Calculated properties

formula	space group	system	theory	remark	result	measured
Ag5Al4	Cmcm	-	r2SCAN	-	spin polarization P of the electric current (P < 0 for minority spin) 0.00 %; ωp,min over all directions 3.90 eV; ωp (maximum over directions) 5.73 eV; ρλ figure of merit 20.0 10⁻¹⁶ Ω m²; resistivity times electron mean free path along the axis where the product is smallest 13.2 10⁻¹⁶ Ω m²; ρλ figure of merit along the least favorable axis 28.5 10⁻¹⁶ Ω m²	-
titanium niobium carbide (Ti2NbC3)	Pnma	-	PBEsol	-	density ρ 6.04 g/cm^3; energy relative to the most stable decomposition products 0 meV atom⁻¹; electronic density of states at the Fermi level N(EF) 0.28 per eV per atom	-
α-copper(II) orthovanadate	P-1	-	r2SCAN+U	-	net magnetic moment μ 0.00 μB per atom	-
CdAsP (100) surface	Pna21	-	r2SCAN	-	E_vac − E_VBM 4.81 eV	-
barium strontium calcium oxide (Ba11Sr4CaO16)	I4/mmm	-	r2SCAN0	-	cell volume per atom 19.6 Å³ per atom	-
yttrium molybdenum oxide (YMoO3)	Pnma	neutral O vacancy	r2SCAN+U	-	net moment change per monovacancy (ΔM_vac) 0.00 Bohr magnetons	-
ilmenite cadmium metatitanate	R-3	-	r2SCAN, averaged at 300 K, over all directions	-	average hole effective mass 2.07 mₑ	-
WO9S2	P21/c	-	r2SCAN+rVV10	-	formation energy from the elements -1.59 eV atom⁻¹	-
intermetallic Hf2NbMn8Al (01-11) surface	P3m1	-	r2SCAN	-	surface energy σ 2.09 J/m^2	-
AgCuHgSnTe4	I-4	interstitial N	the study of a defect (r2SCAN, against HSE06's band edges)	-	defect formation energy (DFE) with EF at the center of the band gap, under defect-favoring growth conditions 3.83 eV; energy to form the interstitial from its elemental reservoir at a mid-gap Fermi level 2.80 eV	-
strontium copper arsenide (SrCu2As2)	I4/mmm	-	HSE06 with spin-orbit coupling	-	decrease in the HSE06 bandgap on including SOC 0.00 eV	-
Rb3InO3	P21/c	(001) surface	r2SCAN	-	surface energy σ 0.34 J/m^2	-
zirconium tantalum nitride (ZrTaN)	P4/nmm	(001) surface	the study of adsorption in HSE06 (starting from r2SCAN's structures)	-	HSE06 adsorption energy of H 0.15 eV	-
hafnium zirconium nitride (Hf4ZrN5)	I4/m	neutral N vacancy, μ_N at the N-rich limit	r2SCAN	-	defect formation enthalpy ΔHf 3.26 eV	-
Ba2TeSe3	Immm	-	r2SCAN+rVV10	-	cell volume per atom 33.2 Å³ per atom	-
lead zirconium titanium oxide (Pb8Zr5Ti3O24)	Pm	substitutional Cu impurity at the Zr site	the study of a defect (r2SCAN, along one configuration coordinate)	-	full width at half maximum of the defect emission at 300 K 0.70 eV; defect electron-phonon coupling strength (Huang-Rhys S) 58.4	-
gadolinium mercury oxide (Gd2HgO4)	C2/m	(001) surface	r2SCAN	-	E_vac − E_VBM 6.16 eV	-
manganese palladium telluride (MnPdTe4)	C2/m	-	r2SCAN	-	cell volume per atom 26.2 Å³ per atom	-
dipalladium silicide (30-32) surface	P-62m	-	PBEsol	-	E_vac − EF 4.81 eV	Pd2Si (P-62m): work function 5.1 eV (approximate mid-value of reported values)
CaMg2Sc2O6	Cmcm	-	r2SCAN	-	formation energy from the elements -3.41 eV atom⁻¹	-
intermetallic Pd6Au2Al	C2/m	-	r2SCAN	-	shear modulus μ 42 GPa; Young modulus 117 GPa	-
X2-yttrium oxyorthosilicate (20-1) surface	C2/c	-	G0W0 from r2SCAN, with the vacuum from r2SCAN	about 0.6 eV more on a face of like energy	E_vac − E_CBM (G0W0, most stable face) 0.86 eV; G0W0 ionization potential of the most stable surface 8.17 eV	-
Fe5Co6Ga	Immm	-	OFR2	-	density ρ 8.67 g/cm^3; electronic density of states at the Fermi level N(EF) 0.45 per eV per atom	-
silver gallium aluminum telluride (Ag2GaAlTe4)	I-4	-	G0W0 from r2SCAN (with r2SCAN's spin-orbit coupling added)	-	theoretical spin-orbit-corrected G0W0 minimum direct gap 1.61 eV; theoretical difference between the direct and fundamental band gaps (G0W0+SOC) 0.00 eV	-
Ti6CN2 (211) surface	P42/mnm	-	r2SCAN	-	surface energy σ 2.75 J/m^2	-
ZrNF	P21/c	-	r2SCAN	-	theoretical band gap Eg 2.56 eV	-
FeSbSe	P21/c	temperature: 300, doping: 20	r2SCAN's bands with HSE06's correction to the gap (with spin-orbit coupling)	-	theoretical signed energy gap Eg including SOC (negative for overlapping bands) 1.18 eV	-
PtCuPS2	Cmc21	neutral Cu vacancy, μ_Cu at the Cu-rich limit	r2SCAN	-	defect formation enthalpy ΔHf 0.53 eV	-
Tl2Ag2TiS4	P42/mcm	-	r2SCAN+rVV10	-	incompressibility 30 GPa	-
dialuminum triselenide	Cc	-	r2SCAN	-	shear modulus μ 24 GPa; Young modulus 58 GPa	-
calcium beryllium oxide (CaBeO2)	P3121	-	r2SCAN	-	net magnetic moment μ 0.00 μB per atom	-
intermetallic PdCd4 (411) surface	Im-3m	-	r2SCAN	-	surface energy σ 0.77 J/m^2	-